Simulation summary

- NaTl₂VCl₆ [C2/m]: r2SCAN+U+rVV10 E_hull 19 meV/atom, ρ_calc 4.29 g/cm³, ΔEf with SOC -1.451 eV atom⁻¹
- NaAcCoO4 [P21/m]: r2SCAN+U shifted to the HSE06 gap refractive index n (λ → ∞) 1.86, optical permittivity ε_opt 3.45, RI at 589 nm 1.94, Δn(λ → ∞) 0.106, optical anisotropy Δn (589 nm) 0.130, V-number 12
- LaBiO₂S [P3m1]: r2SCAN + SOC spin splitting of the valence band 10 meV, magnitude of the conduction-band spin splitting 890 meV
- Na₄PbF₆ [Cmcm]: r2SCAN + SOC spin splitting of the valence band 0.00 meV, VB spin-splitting coefficient α 0.00 eV Å, magnitude of the conduction-band spin splitting 0.00 meV, linear spin-splitting coefficient of the conduction band 0.00 eV Å
- LaTaIr [P4/nmm]: r2SCAN meta-GGA density of electronic states at εF 0.71 per eV per atom
- Mg₄Ag₂Ga [R-3m]: r2SCAN meta-GGA density of electronic states at εF 0.33 per eV per atom
- FeV₂O₆ [C2/m]: HSE06 hybrid DFT maximum absolute site-projected moment within Fe spheres 3.38 μ_B
- Ba₂SrBiO₆ [R-3]: r2SCAN meta-GGA mean Bader basin volume V_Bader of Ba 24.8 Å³, mean Bader basin volume V_Bader of Sr 15.8 Å³, mean Bader basin volume V_Bader of Bi 12.2 Å³, mean Bader basin volume V_Bader of O 15.8 Å³
- Y₃Pt₃Si₂ [Pnma]: r2SCAN meta-GGA DOS at EF with SOC 0.44 per eV per atom, cohesive energy including spin-orbit coupling 5.89 eV atom⁻¹
- Ni₈RuPt₂ [P-1]: r2SCAN meta-GGA worst-axis ρ0λ 11.6 ×10⁻¹⁶ Ω m², current spin polarisation P 47 %
- Sr2PbTe3 [Immm]: r2SCAN+rVV10 calculated bandgap 2.0 eV
- Sr₂LaPt₄Sn₃ [P-4m2]: r2SCAN meta-GGA interband ε2 at 0.5 eV 57, interband ε2 at 0.75 eV 39, interband ε2 at 1 eV 24, interband ε2 at 1.25 eV 22, interband ε2 at 1.5 eV 22, interband ε2 at 2 eV 13
- Y₃CoB₇ [Cmcm]: r2SCAN meta-GGA elastic stiffness constant C44 153 GPa, elastic stiffness constant C55 144 GPa, elastic stiffness constant C66 144 GPa
- Y₂MoRu₃ [R-3m]: r2SCAN meta-GGA density of electronic states at εF 0.66 per eV per atom
- Ta₃Ru₄Zn [Pmmm]: r2SCAN meta-GGA volume 15 Å3/atom
- C₂H₄N₆O₂ [C2/c]: r2SCAN+rVV10 mean Bader basin volume V_Bader of C 7.1 Å³, mean Bader basin volume V_Bader of H 2.9 Å³, mean Bader basin volume V_Bader of O 15.3 Å³, mean Bader basin volume V_Bader of N 11.9 Å³
- MnTi₂NbO₈ [Cmmm]: r2SCAN+U hole effective mass along b 1.5 mₑ, c-axis hole mass mh,c 17 mₑ, hole eff. mass (a direction) 21 mₑ
- SrMgSe₂ [R-3m]: r2SCAN+rVV10 E_hull 56 meV/atom, E_coh per atom 4.17 eV atom⁻¹, ρ_calc 4.47 g/cm³
- Tl₃Np₂PuS₆ [C2/m]: r2SCAN+rVV10 volume 27 Å3/atom
- Pd₂Ag₂Zn [I4/mmm]: r2SCAN meta-GGA Re(ε) at 633 nm -6.5, Im(ε) at 633 nm 14
- YSe₂Cl₂ [C2/m]: r2SCAN+rVV10 hole effective mass at 2° from [10−1] 1.9 mₑ, m*h (∥ [101]) 3.5 mₑ, hole effective mass along b 12 mₑ
- Ra2EuTeO6 [Fm-3m]: r2SCAN meta-GGA modulus of the Eu atomic spin moment with SO coupling 6.52 μ_B, net spin moment with SOC 6.96 μB per formula unit
- RhPt₃In₂ [Pmc2₁]: r2SCAN meta-GGA interband ε2 at 3 eV 12, interband ε2 at 5 eV 7.2
- SrMgSn [P4/nmm]: r2SCAN meta-GGA Re(ε) at 633 nm 25, Im(ε) at 633 nm 20